According to DFT-LDA, a trigonal NiPt(11-20) slab in P3m1, trigonal (4.0 Å thick film) has a density of states within about 0.2 eV of the Fermi energy of 1.961 states/eV per atom, a spin polarisation near the Fermi level of -68.76 % and a largest on-site spin moment of 0.945 Bohr magnetons.

According to AM05, an orthorhombic CoNiGe$_{2}$(010) slab in Pmn2$_{1}$, orthorhombic (10.6 Å thick film) has a density of states within about 0.2 eV of the Fermi energy of 0.789 states/eV per atom.

At the HISS+SOC level, a film, in (110) orientation, of TaNiGa (around 12 angstroms thick, outermost gallium swapped out for tin) shows a density of states within about 0.2 eV of the Fermi energy of 0.495 states/eV per atom.

According to DFT-LDA, a L12 YbIn$_{3}$(111) slab (13.2 Å thick film) has a density of states within about 0.2 eV of the Fermi energy of 0.575 states/eV per atom.

At the HSE06 hybrid DFT level, a monoclinic Pd$_{2}$InSb(010) slab in P2$_{1}$/c, monoclinic (9.4 Å thick film) (remark: doubtful) shows a density of states within about 0.2 eV of the Fermi energy of 0.402 states/eV per atom.

According to DFT (PBEsol), a tetragonal ScZrSi(100) slab in P4/nmm, tetragonal (4.0 Å thick film) has a density of states within about 0.2 eV of the Fermi energy of 1.659 states/eV per atom.

According to HSE06 hybrid DFT, monoclinic PdNi$_{2}$Ge$_{2}$ in Pm, monoclinic has a density of states within about 0.2 eV of the Fermi energy of 0.312 states/eV per atom.

At the HISS level, a tetragonal NbPt$_{2}$(110) slab in I4/mmm, tetragonal (11.9 Å thick film) shows a density of states within about 0.2 eV of the Fermi energy of 0.391 states/eV per atom.